Simulation summary

According to r2SCAN+rVV10, PdAs₂(100)/FeGa₃(001) has a shortest distance across of 2.34 Å and an interface dipole of 0.69 eV.
At the r2SCAN+rVV10 level, MgO(001) (rock salt type) covered by Mo(110) shows a spacing of 2.60 Å.
According to r2SCAN+rVV10, rock-salt NbN(100)/Ra(110) has a work of separation of 0.99 J/m², a shortest distance across of 2.87 Å and a contact potential of 0.82 eV.
At the r2SCAN+rVV10 level, Pm-3m HfRu(110) on Pnma Ca2Sn(100) (remark: this method failed a lab check: work of separation) shows a work of separation of 1.72 J/m².
At the r2SCAN+rVV10 with HSE06 band edges level, Gd₃Ga₅O₁₂(110) covered by InP(110) (remark: 4f levels left out) shows a valence offset (film less substrate) of 2.22 eV and a conduction offset (film less substrate) of -1.59 eV.
According to HSE06 with spin–orbit coupling, the InₓGa₁₋ₓP (x = 0.5)/InₓGa₁₋ₓAs (x = 0.0625) interface (substrate: GaAs(001)) has an electron barrier from the first layer into the second of -0.253 eV, a hole barrier from the first layer into the second of -0.496 eV, a calculated first layer's gap of 1.940 eV and a calculated second layer's gap of 1.191 eV.
At the r2SCAN+rVV10 level, rhombohedral LaAlO₃(101̄4) (distorted by relaxation)/IrO₂(100) (remark: this method missed its lab check) shows a static permittivity of the film's bulk crystal along the normal of 26.4 and an electronic permittivity of the film's bulk crystal along the normal of 4.42.
At the r²SCAN level, a ZrSi₂ contact on CdSe(0001̄) shows an interface energy of -0.60 J/m².
At the r2SCAN with HSE06 band edges level, a CuAl₂ contact on AlN(0001̄) (remark: this method failed its lab check) shows an electron barrier of 2.01 eV and a hole barrier of 3.60 eV.
According to r2SCAN with HSE06 band edges, an YSe contact on β-Ga₂O₃(100) (remark: this method failed its lab check) has an electron barrier of 0.26 eV and a hole barrier of 3.93 eV.
According to r2SCAN with hybrid band edges, amorphous Ti1O1.22N0.52 on Ge (remark: a learned potential made the glass; this method failed its lab check) has an electron barrier of 0.799 eV and a hole barrier of 1.669 eV.
At the r²SCAN level, a-Al₂O₃ with a NbTc metal gate (remark: a learned potential made the glass; this method failed a lab check: effective work function on HfO₂) shows an effective work function of 4.022 eV.
At the r2SCAN+rVV10 level, LaMg(110)/BP(110) shows a shortest distance across of 2.35 Å and an interface dipole of -2.05 eV.
At the r2SCAN+rVV10 with dielectric-dependent hybrid r2SCAN band edges level, ZnGeAs₂(100) covered by BeTe(100), fit 2 (remark: not checked against measurements) shows a valence offset (film less substrate) of -0.20 eV and a conduction offset (film less substrate) of 1.55 eV.
According to r2SCAN+rVV10 with HSE06 band edges, Pm-3m TbHg(110) on Pmc21 AlGaN2(100) [wurtzite (11-20)] (remark: this method failed a lab check: a barrier's change between two metals on one substrate; 4f levels left out) has an electron barrier of 2.08 eV and a hole barrier of 2.31 eV.
At the HSE06 level, carbon replacing silicon at the interface between CoSi₂(110) and Si(110) (1.59×10¹⁴ per cm²) (remark: another sort of site lies lower; the contact is strongly strained; a lone dopant may differ; an idealized interface; the same calculation in r2SCAN failed its lab check) shows an energy relative to the main interface site (in place of Si, in the interior of Si) of 0.21 eV, an energy relative to the main interface site (in place of Si, in the third atomic layer of Si) of 0.15 eV, an energy relative to the main interface site (in place of Si, in the second atomic layer of Si) of 0.00 eV, an energy relative to the main interface site (as an interstitial, in the interface) of -0.14 eV and an energy relative to the main interface site (in place of Si, in the interior of CoSi2) of 2.23 eV.
At the r²SCAN level, a V₃Ir contact on SiGe(100) shows an interface energy of 0.85 J/m².
According to r2SCAN+rVV10, Ti₅Si₄(001)/MoP(101̄0) has a work of separation of 3.20 J/m², a shortest distance across of 2.23 Å and a contact potential of -0.99 eV.
According to HSE06, sulfur replacing silicon at the interface between CoSi₂(110) and Si(110) (1.59×10¹⁴ per cm²) (remark: the contact is strongly strained; an idealized interface; the same calculation in r2SCAN failed its lab check) has an energy relative to the main interface site (in place of Si, in the interior of Si) of 1.63 eV, an energy relative to the main interface site (in place of Si, in the third atomic layer of Si) of 1.04 eV, an energy relative to the main interface site (in place of Si, in the first atomic layer of Si) of 0.00 eV and an energy relative to the main interface site (in place of Si, in the interior of CoSi2) of 0.51 eV.
At the r2SCAN+rVV10 with HSE06 band edges level, a film of MnIr(112) on Si₃Ge(112) [diamond structure (110)] (remark: this method failed a lab check: a barrier's change between two metals on one substrate) shows an electron barrier of 0.44 eV and a hole barrier of 0.39 eV.
At the r2SCAN+rVV10 with HSE06 band edges level, BaO-terminated BaSnO₃(001) (cubic perovskite type) covered by CuZn(110) shows an electron barrier of -0.17 eV.
At the r2SCAN with HSE06 band edges level, a MgB₂ contact on GaN(0001̄) (remark: this method failed its lab check) shows an electron barrier of 2.02 eV and a hole barrier of 1.14 eV.
According to r2SCAN+rVV10 with HSE06 band edges, GeSe(001) covered by MgSc₂S₄(110) has a valence offset (film less substrate) of -1.68 eV and a conduction offset (film less substrate) of -0.40 eV.
At the r2SCAN+rVV10 level, P63/mmc Nd(0001) on Fm-3m RbBr(100) shows a shortest distance across of 3.19 Å and an interface dipole of 1.95 eV.
At the r²SCAN level, a TaIr contact on AlGaSb₂(001) shows an interface energy of 1.18 J/m².
According to r2SCAN+rVV10, CoSn₂(110)/Y₂SiO₅(201̄) (remark: this method failed a lab check: work of separation) has a work of separation of 0.69 J/m².
At the r²SCAN level, a CoSi₂ contact on c-BN(110) shows an interface energy of 4.32 J/m².
According to r2SCAN+rVV10, Si(110)/GeSe(001) has a work of separation of 1.35 J/m², a shortest distance across of 2.35 Å and an interface dipole of 0.67 eV.
At the r2SCAN+rVV10 with HSE06 band edges level, C(111) (diamond structure) covered by Mg(0001) shows an electron barrier of 3.72 eV.
According to r²SCAN, a V contact on α-Ga₂O₃(112̄0) has an interface energy of -4.31 J/m².
At the r2SCAN with HSE06 band edges level, ScAg4 on 3C-SiC(001) (remark: this method failed its lab check) shows an electron barrier of 0.40 eV and a hole barrier of 1.82 eV.
At the r2SCAN+rVV10 level, Ti₂N(110) (anti-rutile type) covered by Ag(001) shows a work of separation of 2.54 J/m², a work of adhesion (at most twice the metal's surface energy) of 2.54 J/m², a contact angle of 17 degrees and a spacing of 1.70 Å.